Simulation summary

Ba3HfSn2O9 in P4/mmm, +1% axial strain in the [110] direction | DFT-LDA | theoretical smallest direct gap 1.530 eV